Computed values

Compound & Symmetry & Theory & Result \\
\hline
PbCa3H2 & Cmcm & r²SCAN & nearest-neighbour Ca–H distance 2.23 Å; nearest-neighbour Ca–Pb distance 3.33 Å \\
PtAgBi6 & R-3 & r2SCAN+rVV10 & formation energy per atom 0.02 eV per atom \\
NH4TcO4 & I4_1/a & r2SCAN+rVV10 & nearest-neighbour N–H distance 1.03 Å; nearest-neighbour Tc–O distance 1.72 Å \\
Cu3Pt2Ba & P6/mmm & r²SCAN & V/N 17.9 Å3/atom \\